A (110)-oriented surface of LaSc2Al3 (space group #123) (12.2 Å thick film) was studied in HSE (remark: doubtful: it includes the strain energy of another functional's geometry), where its surface energy per unit area equals 1.1 J m⁻².
A (10-10)-oriented surface of IrCo5 (space group #189) (7.5 Å thick film) was studied in PET-OMat-S (machine-learned potential), where its surface energy per unit area equals 2.5 J m⁻².
Within SevenNet-0 (machine-learned potential), a (101)-oriented surface of MgZr4Rh5 (space group #123) (12.7 Å thick film) is found to have a surface energy per unit area of 1.7 J m⁻².
Within HSE, the (110) surface of FeCo5Ga4 (space group P4/mmm) (4.0 Å film) (remark: doubtful: it includes the strain energy of another functional's geometry) is found to have a surface energy per unit area of 1.2 J m⁻².
Within GGA-PBEsol, a (110)-oriented surface of Zr2Ni2GaSb (space group #122) (6.3 Å thick film) is found to have a surface energy per unit area of 2.0 J m⁻².
Within MEAM (force field), a (100)-oriented surface of Pt2Cu (space group #63) (7.5 Å thick film) is found to have a surface energy per unit area of 2.0 J m⁻².
The (100) surface of AuAg2 (space group Immm) (8.5 Å film) was studied in EAM (force field), where its surface energy per unit area equals 1.1 J m⁻².
Within HISS, a (10-10)-oriented surface of ScCu3Ga2 (space group #194) (3.6 Å thick film) (remark: doubtful: it includes the strain energy of another functional's geometry) is found to have a surface energy per unit area of 1.5 J m⁻².
Within r²SCAN, a (10-10)-oriented surface of Pt3Bi4Te2 (space group #157) (12.2 Å thick film) is found to have a surface energy per unit area of 0.6 J m⁻².
A (11-20)-oriented surface of Mn2Rh3Ge (space group #164) (4.2 Å thick film) was studied in HSE (remark: doubtful: it includes the strain energy of another functional's geometry), where its surface energy per unit area equals 1.8 J m⁻².
Within HSE12, a (11-20)-oriented surface of BeCd3S2Te2 (space group #160) (4.2 Å thick film) (remark: doubtful: it includes the strain energy of another functional's geometry) is found to have a surface energy per unit area of 0.2 J m⁻².
A (100)-oriented surface of Mn2CrGeN (space group #140) (10.3 Å thick film) was studied in MACE-MPA-0 (machine-learned potential) (remark: doubtful), where its surface energy per unit area equals 1.5 J m⁻².
The (110) surface of V5CoPt4 (space group P4/mmm) (7.5 Å film) was studied in HSE (remark: doubtful: it includes the strain energy of another functional's geometry), where its surface energy per unit area equals 2.9 J m⁻².
Within HSE, a (11-20)-oriented surface of BaCdOS (space group #186) (6.3 Å thick film) is found to have a surface energy per unit area of 0.5 J m⁻².
A (0001)-oriented surface of ZrZn3 (space group #194) (4.3 Å thick film) was studied in PET-OMat-S (machine-learned potential), where its surface energy per unit area equals 1.2 J m⁻².
The (11-20) surface of MgMoN2 (space group P63/mmc) (7.2 Å film) was studied in MS1 (remark: doubtful: it includes the strain energy of another functional's geometry), where its surface energy per unit area equals 3.2 J m⁻².
A (010)-oriented surface of Ir2Sn3 (space group #15) (12.0 Å thick film) was studied in HSEsol (remark: doubtful: it includes the strain energy of another functional's geometry), where its surface energy per unit area equals 1.2 J m⁻².
Within HSE, a (100)-oriented surface of La4RuIr (space group #65) (18.8 Å thick film) (remark: doubtful: it includes the strain energy of another functional's geometry) is found to have a surface energy per unit area of 0.7 J m⁻².
Within HSE, the (110) surface of TaPtZn2 (space group P4mm) (6.0 Å film) (remark: doubtful: it includes the strain energy of another functional's geometry) is found to have a surface energy per unit area of 1.8 J m⁻².
A (11-20)-oriented surface of HgP2 (space group #8) (6.7 Å thick film) was studied in GGA-PBEsol, where its surface energy per unit area equals 0.4 J m⁻².
A (010)-oriented surface of Sc6NiGa5 (space group #65) (13.9 Å thick film) was studied in GGA-PBEsol, where its surface energy per unit area equals 1.3 J m⁻².
A (100)-oriented surface of Ca2Pt2In (space group #15) (19.3 Å thick film) was studied in r²SCAN, where its surface energy per unit area equals 1.1 J m⁻².
A (001)-oriented surface of ZrTiSn (space group #139) (7.8 Å thick film) was studied in GGA-PBEsol, where its surface energy per unit area equals 1.5 J m⁻².
Within BEEF-vdW, a (001)-oriented surface of BaMg2Au (space group #63) (4.2 Å thick film) (remark: doubtful: it includes the strain energy of another functional's geometry) is found to have a surface energy per unit area of 0.6 J m⁻².
Within HSE, the (100) surface of Pd7GaAs2 (space group I4/mmm) (3.9 Å film) (remark: doubtful: it includes the strain energy of another functional's geometry) is found to have a surface energy per unit area of 1.0 J m⁻².
Within HISS+SOC, a (11-20)-oriented surface of CdZn4Se4Te (space group #160) (6.1 Å thick film) (remark: doubtful: it includes the strain energy of another functional's geometry) is found to have a surface energy per unit area of 0.3 J m⁻².
The (100) surface of Cu2GeSe3 (space group Cmc21) (5.8 Å film) was studied in r²SCAN, where its surface energy per unit area equals 0.3 J m⁻².
The (11-20) surface of GdCd2 (space group P6/mmm) (4.9 Å film) was studied in LDA+U+SOC (remark: doubtful: it includes the strain energy of another functional's geometry), where its surface energy per unit area equals 1.2 J m⁻².
Within SevenNet-0 (machine-learned potential), the (11-20) surface of Ti3WRu4 (space group R-3m) (6.5 Å film) is found to have a surface energy per unit area of 1.9 J m⁻².
The (100) surface of CaY2As2 (space group P4/mbm) (11.6 Å film) was studied in PET-OMAD-S (machine-learned potential), where its surface energy per unit area equals 1.2 J m⁻².
A (010)-oriented surface of FeCo5Al6 (space group #65) (12.0 Å thick film) was studied in r2SCAN-L (remark: doubtful: it includes the strain energy of another functional's geometry), where its surface energy per unit area equals 2.4 J m⁻².
Within r2SCAN+SOC, a (110)-oriented surface of Ca3AgIn2 (space group #123) (5.2 Å thick film) (remark: doubtful: it includes the strain energy of another functional's geometry) is found to have a surface energy per unit area of 0.6 J m⁻².